Task: estimate the DFT (PBE) result for the alpha-zirconium (101̄1) surface (P6₃/mmc, hexagonal) (film thickness 9.9 Å).
Answer: density of states within about 0.2 eV of the Fermi level 1.517 states/eV per atom